DFT results

With rVV10, we obtain for C₄H₆S₄ (space group P2₁/c, monoclinic) a shear modulus (VRH average) of 5.89 GPa, a polycrystalline Young's modulus (Hill) of 15.51 GPa and a ν (Hill average) of 0.317.
Calculations on CrZn3 (space group I4/mmm) with PET-OMat-S (machine-learned potential) yield a shear modulus (VRH average) of 42.61 GPa, a polycrystalline Young's modulus (Hill) of 106.5 GPa, a stiffness matrix element C11 of 97.91 GPa, a stiffness matrix element C12 of 52.09 GPa, a stiffness matrix element C13 of 58.98 GPa and a stiffness matrix element C33 of 101.9 GPa.
Calculations on AgNaZnSiTe4 (space group I-4) with PET-MAD-S 1.6 (machine-learned potential) yield a shear modulus (VRH average) of 11.64 GPa, a polycrystalline Young's modulus (Hill) of 31.58 GPa, a stiffness matrix element C11 of 45.39 GPa, a stiffness matrix element C12 of 32.72 GPa, a stiffness matrix element C13 of 28.98 GPa and a stiffness matrix element C33 of 58.94 GPa.
With PET-OMat-S (machine-learned potential), we obtain for WFe2AuN (space group P4/mmm) (remark: not the ground state) a shear modulus (VRH average) of 75.35 GPa, a polycrystalline Young's modulus (Hill) of 197.6 GPa, a stiffness matrix element C11 of 237.6 GPa, a stiffness matrix element C12 of 150.2 GPa, a stiffness matrix element C13 of 91.42 GPa and a stiffness matrix element C33 of 454.9 GPa.